Computed values

gaseous NiH2
functional: ωB97M-V//ωB97X-D3(BJ)
remark: a ground state's spin is unsure
GS spin multiplicity: 3

gaseous Co(OAc)3⁻, anion of: tris(acetato)cobalt
functional: ωB97M-V//ωB97X-D3(BJ)
GS spin multiplicity: 4

gaseous Re(CH3N(CH3)NH)Cl4
functional: ωB97M-V//ωB97X-D3(BJ)
GS spin multiplicity: 3

gaseous W(CO)4(py)⁻, anion of: tetracarbonyl(pyridine)tungsten
functional: ωB97M-V//ωB97X-D3(BJ)
GS spin multiplicity: 2